DFT results

the reaction Ru(C6H6)(tmm)* → Ru(cyclo[CCHCHCHCHCH])(tmm)* + H* on Ru(0001), tmm: trimethylenemethane | r2SCAN+rVV10//rev-vdW-DF2 (remark: this method puts whole depositions too far uphill) | reaction energy for separately adsorbed reactants and products: -3.56 eV